[GGA-PBEsol] α-cristobalite SiO₂(101) slab bearing 4.9 single silanols (≡Si-OH) per square nanometer of surface, band of the O-H stretch of hydrogen-bonded OH bonded to Si (the higher in wavenumber of 2 such; one mode per cell) at the reacting site after the step O-SiH3* + H2O → O-SiH2(OH)* + H2 (earlier: SiH3(NiPr2) binds at O-H and loses NiPr2 as HNiPr2), in-plane cell area of 1.6 nm² (remark: the product may have lower forms): average length of the stretching bonds = 0.991 Å
[r²SCAN+rVV10] Si(110) slab with H atoms on the remaining surface sites, band of the Si-Si stretch of SiH3 bonded to Si (mixed with the motion of the slab's own bonds; one mode per cell) at the reacting site before the step SiH3* → SiH* + H2(g) (at two bonded surface atoms (Si-SiH3 and Si-H)), in-plane cell area of 1.3 nm²: average length of the stretching bonds = 2.359 Å, Cartesian interatomic force constant along the bond = 8.3 eV/Å²
[r²SCAN+rVV10] β-Si3N4(0001) with 6.0 NH2 and 6.0 NH per nm², band of the symmetric C-H stretch of CH3 bonded to N (4 modes per cell) at the reacting site after the step N-H* + Hf(NMe2)4 → N-Hf(NMe2)3* + HNMe2, 1.5 nm² cell (remark: the product may have lower forms): average length of the stretching bonds = 1.104 Å, Cartesian interatomic force constant along the bond = 26.6 eV/Å²
[GGA-PBEsol] AlN(101̄0) slab with a single H adsorbed on every top-layer N and a single NH₂ on every top-layer Al, band of the Si-N stretch of NH bonded to Al and Si (mixed with the skeletal bend at Si bonded to three C and N; bend of NH bonded to three Al; one mode per cell) at the reacting site after the step N-H* + SiMe3(NMe2) → N-SiMe3* + HNMe2, in-plane cell area of 0.9 nm² (remark: the product may have lower forms): average length of the stretching bonds = 1.746 Å